When a Ga atom (bonded to 4 O; 3.63 Å from the defect) at interstitial H (charge -1; as H on metal; nearest metals Zn at 1.6 Å, Zn at 1.9 Å, Ga at 2.2 Å, Ga at 3.0 Å and Ga at 3.1 Å) in a-GaZnO (Ga:Zn = 1:1) is calculated with LAK on r2SCAN geometries (remark: such values missed their lab check; a learned potential made the glass; usually not the lowest form at this charge), the ⁷¹Ga C_Q is -8.5 MHz.

When the gas-phase dissociative electron attachment e⁻ + ZnMe(StBu) → Zn(StBu) + CH3⁻ is calculated with B2GP-PLYP-D3(BJ)//ωB97X-D3(BJ) (remark: not checked against measurements), the thermodynamic threshold (T = 0 K) is 3.09 eV.

We ran ωB97M-V//ωB97X-D3(BJ) on electron-impact production of I⁺ from gaseous FeI with neutral Fe and 2 free electrons in the final state (remark: not checked against measurements; includes a large, rough spin-orbit shift; a ground state's spin is unsure) and found that its thermodynamic threshold (T = 0 K) is 12.26 eV.

When an O atom (bonded to 2 In and 1 Zn; to 2 In and 2 Zn without the defect; 1.46 Å from the defect) at interstitial H (charge -1; as a hydroxyl; nearest metals Zn at 2.3 Å, Zn at 2.4 Å, In at 2.5 Å, In at 2.7 Å and In at 3.3 Å) in amorphous multicomponent oxide with In, Ga and Zn cations in a mole ratio of 2:1:2 is calculated with r2SCAN meta-GGA (remark: not checked against measurements; a learned potential made the glass; metals trap two of the electrons, and in HSE06 such forms are almost never as stable as charge +1; includes a lasting rearrangement of the glass; without the cell's charged background, about 0.2 eV higher per unit of positive charge; with the core hole its sign may differ), the initial-state O 1s core-level binding energy shift relative to the O average in the defect-free film is -0.44 eV and the initial-state ΔBE(O 1s) vs. the same atom without the defect is -0.24 eV.

When the gas-phase dissociative electron attachment e⁻ + Bi(vinyl)2 → Bi(vinyl) + C2H3⁻ is calculated with CCSD(T)//ωB97X-D3(BJ) (remark: not checked against measurements), the thermodynamic threshold (T = 0 K) is 1.45 eV.

When an In atom (bonded to 6 O at 2.08 to 2.33 Å) in amorphous multicomponent oxide with In, Ga and Zn cations in a mole ratio of 10:1:1 (melt-quench model no. 1, without defects) is calculated with HSE06 on r2SCAN geometries (remark: such values missed their lab check, which had only other elements; a learned potential made the glass), the ¹¹⁵In NMR quadrupolar coupling parameter C_Q is -256 MHz.

We ran r2SCAN meta-GGA on a Ru atom (bonded to 1 F at 2.42 Å and 9 Ru at 2.57 to 2.77 Å; bonded to the added F; in the electrode's outer plane) at F on O's site (2.4 Å into the amorphous SiO2 from the electrode's outer plane) in a stack of Ru(0001)/amorphous SiO$_{2}$/Ru(0001) with an excess of 1.1 O atoms nm⁻² (remark: one small model of the interface) and found that its net atomic charge of Ru from Bader analysis of the ground state is 0.07 e.

We ran harmonic transition-state theory on optB88-vdW//rev-vdW-DF2 on MoBr(ads) + H(ads) → Mo(ads) + HBr(ads) on Si-terminated tetragonal MoSi$_{2}$(112) (remark: the same calculation in rev-vdW-DF2 missed its lab check on barriers) and found that its lg(k$_{f}$/s⁻¹) at 200 °C, site-normalised, unit coverages is -14.6, its lg(k$_{f}$/s⁻¹) at 300 °C, site-normalised, unit coverages is -9.8, its lg(k$_{f}$/s⁻¹) at 400 °C, site-normalised, unit coverages is -6.3 and its log10(k$_{rev}$/s⁻¹) at 300 °C, per site at unit coverages is 11.2.

When an N atom (in a molecule with no bond to the surface; bonded to 2 C; accepting an H bond from O) of intact adsorbed 1,2,4-triazole on OH-terminated amorphous SiO$_{2}$ (4.1 OH nm⁻²) (coverage 0.69 × 10¹⁴ cm⁻²) is calculated with r2SCAN ΔSCF on r2SCAN+rVV10 geometries (remark: its lab check passed, but had no case like this; one small patch, and a learned potential made the glass; the surface is metastable, as it has a lower form), the nitrogen 1s ionisation energy referred to the adsorbate-free surface's vacuum level after calibration against a single measured line is 405.33 eV.

When the 90° Shockley partial in aluminum arsenide (AlAs) (space group No. 216) (Burgers vector 1/6⟨112⟩, line along ⟨110⟩, glide plane (111), core structure: glide set, with the double-period reconstruction, dipole array with cores 20 Å apart) is calculated with r2SCAN meta-GGA (remark: not checked against measurements), the average dislocation core energy of the Al-core and As-core dislocations, core cutoff radius b is 0.279 eV/Å, the average line energy of the Al- and As-terminated dislocation cores, sum of core, elastic strain and fault terms is 0.624 eV/Å, the Kb²/4π is 0.161 eV/Å and the volume change per unit dislocation length, Al/As core average is 0.3 Å³/Å.

We ran HSE06 hybrid DFT on the vacancy-H pair (v$_\text{N}$–H$_\text{i}$) in beta-silicon nitride (charge -1, spin 1/2, on the N site with 3 Si at a mean 1.74 Å, about C1 symmetry, nucleus: Si with 1 H at 1.71 Å and 3 N at 1.77 to 1.81 Å, 2.93 Å from the atom with the most spin) (remark: this charge is never the stable one; the isotropic part lacks core polarization) and found that its A$_{iso}$(²⁹Si) is -439 MHz and its anisotropic HF interaction constant b for ²⁹Si (defined by A∥ = a + 2b) is -21.1 MHz.

When an O atom (bonded to 3 Ga; 2.78 Å from the defect) at an O vacancy holding one H (charge -1; as H on metal; the missing O was bonded to 3 Ga; nearest metals Ga at 1.9 Å, Ga at 2.4 Å, Ga at 2.5 Å, Ga at 2.7 Å and Zn at 3.4 Å) in amorphous InGaZnO4 (cooled at 3 K/ps) is calculated with HSE06 on r2SCAN geometries (remark: such values missed their lab check; a learned potential made the glass; it may ionize in a larger cell; metals trap two of the electrons, and in HSE06 such forms are almost never as stable as charge +1), the NQCC C_Q for ¹⁷O is 4.77 MHz.